{"compound": "near-interface Ga dangling bond with three As back-bonds at HfO2/GaAs(110)", "system": "1.0 Å into the GaAs from interface 1, the upper (110) face of GaAs against HfO2, total charge +1, reaction: Ga-H → bare Ga + H in a nearby bond", "method": "DFT (r2SCAN)", "remark": "one path at one site in one model; the bonds that change differ from those named; not checked against measurements", "energy of the transition state relative to the neutral passivated site alone and a hole at the valence-band edge of GaAs [eV]": 1.45, "E_FS relative to neutral passivated site + hole at GaAs VBM [eV]": 1.20}